Calculated properties

With r2SCAN+U, we obtain for SrAcFeTaO6 in Pc a maximum magnetic moment on an individual atom of 3.45 μB, a magnetization of 0.00 T and a magnetic energy difference ΔE = E_other − EFM (lowest-energy other order) of -5 meV per magnetic atom. With r2SCAN+rVV10, we obtain for MnNiS2 in No. 51 a maximum magnetic moment on an individual atom of 4.10 μB, a magnetization of 0.00 T and a magnetic energy difference ΔE = E_other − EFM (lowest-energy other order) of -278 meV per magnetic atom. Calculations on FeNbSi in No. 62 with DFT (r2SCAN) yield a maximum magnetic moment on an individual atom of 2.35 μB, a magnetization of 0.00 T, a magnitude of the spin polarisation P at the Fermi energy of 0.00 % and a magnetic energy difference ΔE = E_other − EFM (lowest-energy other order) of -66 meV per magnetic atom. With r2SCAN+rVV10, we obtain for CeCsSiSe4 in No. 19 (remark: the magnetic order is undecided) a maximum magnetic moment on an individual atom of 1.01 μB, a magnetization of 0.05 T and a magnetic energy difference ΔE = E_other − EFM (lowest-energy other order) of 0.0 meV per magnetic atom.